DFT results

Mg2CdSe3 (Cmc2_1, No. 36), wavelength: 470, thickness: 500, diameter: 20, bias: 1.2, gap: HSE06, bands: semilocal by a photodiode's simulation (drift-diffusion, with HSE06's gap and AMSET on r²SCAN's bands) => quantum efficiency at a wavelength of 470 nm 0.00 %, efficiency-bandwidth product 0.00 GHz